Formula; Symmetry; Case; Theory; Result
tetragonal strontium iron tantalum oxide Sr2FeTaO6; P4/mmm; (001) in-plane biaxial strain of +2%; r2SCAN; "density of states within about 0.2 eV of the Fermi level 0.116 states/eV per atom; spin polarisation near the Fermi level -60.18 %; largest spin moment on one atom 4.090 μB; energy relative to the unstrained cell 10.48 meV/atom; mean in-plane stress, positive in tension 6.505 GPa"
D022 niobium trialuminide; I4/mmm; -; WC; "density of states within about 0.2 eV of the Fermi level 0.157 states/eV per atom; mean Fermi velocity 2.948 10⁵ m/s"
trigonal PtTaSe2Te2; P-3m1; -; HSE06; density of states within about 0.2 eV of the Fermi level 0.323 states/eV per atom
A15 AuV3; -; -; LDA; density of states within about 0.2 eV of the Fermi level 1.805 states/eV per atom
orthorhombic silver selenide Ag2Se3; Immm; -; MGGAC; density of states within about 0.2 eV of the Fermi level 0.245 states/eV per atom
In5Au2SnSb; Imm2; -; PBEsol; density of states within about 0.2 eV of the Fermi level 0.414 states/eV per atom
cubic Ta7Ni intermetallic; Im-3m; (110) in-plane biaxial strain of +0.75%; PBEsol; "density of states within about 0.2 eV of the Fermi level 0.997 states/eV per atom; energy relative to the unstrained cell 1.559 meV/atom; mean in-plane stress, positive in tension 1.890 GPa"
monoclinic zirconium iron silicide Zr2FeSi2; C2/m; -; MS0; density of states within about 0.2 eV of the Fermi level 0.453 states/eV per atom